Simulation summary

With r2SCAN + T-matrix and Boltzmann transport, we obtain for an interstitial Al atom (Al_i) in rutile germanium(IV) oxide in #136 (charge +3, no free-carrier scattering, averaged over directions) (remark: this method missed its lab check on dopants that give free carriers; the defect's scattering is probably a little low) a lattice thermal conductivity at 300 K (1e17 defects/cm³) of 53.5 W/(m K), a lattice thermal conductivity at 300 K (1e18 defects/cm³) of 52.9 W/(m K), a lattice thermal conductivity at 300 K (1e19 defects/cm³) of 48.3 W/(m K), a lattice thermal conductivity at 300 K (1e20 defects/cm³) of 31.2 W/(m K) and a lattice thermal conductivity at 300 K (1e21 defects/cm³) of 12.5 W/(m K). With HSE06 (partly with r2SCAN force constants) + T-matrix and Boltzmann transport, we obtain for Zr at the Ga position (Zr_Ga) in zinc-blende gallium monoarsenide (neutral, 1 unpaired electron, 1e20 defects/cm³) (remark: the same calculation in r2SCAN missed its lab check; leaves out scattering by the defect's spin or reorientation; from a small supercell, whose images affect the defect strongly) a lattice thermal conductivity at 300 K (with only the defect's mass change) of 44.0 W/(m K) and a lattice thermal conductivity at 300 K (with only the defect's force-constant change) of 20.7 W/(m K). Calculations on Be on a lattice site (Be_C) in diamond (carbon) (charge +1, 3 unpaired electrons, no free-carrier scattering, 1e20 defects/cm³) with PBEsol (partly with r2SCAN force constants) + T-matrix and Boltzmann transport (remark: the same calculation in r2SCAN missed its lab check on dopants that give free carriers; leaves out scattering by the defect's spin or reorientation; from a small supercell, whose images affect the defect strongly) yield a lattice thermal conductivity at 300 K (free paths limited by boundaries to 20 nm) of 65.0 W/(m K), a lattice thermal conductivity at 300 K (free paths limited by boundaries to 100 nm) of 185 W/(m K) and a lattice thermal conductivity at 300 K (free paths limited by boundaries to 1000 nm) of 439 W/(m K). Calculations on C at the Be position (C_Be) in alpha-beryllium monoxide (charge -2, C relaxed off the site, like an interstitial beside a vacancy, no free-carrier scattering, averaged over directions) with HSE06 (partly with r2SCAN force constants) + T-matrix and Boltzmann transport (remark: the same calculation in r2SCAN missed its lab check on dopants that give free carriers; the defect's scattering is probably a little low) yield a lattice thermal conductivity at 300 K (1e17 defects/cm³) of 381 W/(m K), a lattice thermal conductivity at 300 K (1e18 defects/cm³) of 372 W/(m K), a lattice thermal conductivity at 300 K (1e19 defects/cm³) of 301 W/(m K), a lattice thermal conductivity at 300 K (1e20 defects/cm³) of 128 W/(m K) and a lattice thermal conductivity at 300 K (1e21 defects/cm³) of 37.1 W/(m K).